First-principles data

When BeZn2 in Amm2 (-0.5% biaxial strain in the (100) plane) is calculated with MACE-MPA-0 (machine-learned potential), the strain energy E_s is 0.255 meV per atom and the average in-plane normal stress (+ tensile, − compressive) is -0.662 GPa.

We ran DFT-PBEsol on barium titanium oxide (BaTiO3) in Amm2 (ε_biax = +2.4% in the (001) plane, all other strains zero) and found that its strain energy E_s is 15.20 meV per atom and its average in-plane normal stress (+ tensile, − compressive) is 7.728 GPa.

When andalusite (Al2SiO5) (+4.5% [001] uniaxial strain) is calculated with MACE-MPA-0+D3(BJ) (machine-learned potential), the strain energy E_s is 17.19 meV per atom and the longitudinal stress in uniaxial tension (+) or compression (−) is 11.13 GPa.

We ran PBE+D3(BJ) on Cd3Hg2S2Te3 in Cm (+3% biaxial strain in the (001) plane) and found that its strain energy E_s is 6.408 meV per atom and its average in-plane normal stress (+ tensile, − compressive) is 1.072 GPa.

When ordered Sn0.25Ge0.75O2 in C2/m (-0.5% [001] uniaxial strain) is calculated with rigid-ion Morse (force field), the strain energy E_s is 0.243 meV per atom and the longitudinal stress in uniaxial tension (+) or compression (−) is -1.516 GPa.

We ran DFT-PBE on Ga2PSb in R3m (-2.4% biaxial strain in the (11-20) plane) and found that its strain energy E_s is 11.94 meV per atom and its average in-plane normal stress (+ tensile, − compressive) is -3.117 GPa.

We ran AM05 on CdZnF4 in Cmmm (-3% uniaxial strain along [100], other dimensions held) and found that its strain energy E_s is 7.583 meV per atom and its longitudinal stress in uniaxial tension (+) or compression (−) is -6.289 GPa.

We ran DFT-PBEsol on Ag3Cu5O4 in Cm (+3% biaxial strain in the (001) plane) and found that its strain energy E_s is 2.617 meV per atom and its average in-plane normal stress (+ tensile, − compressive) is 1.016 GPa.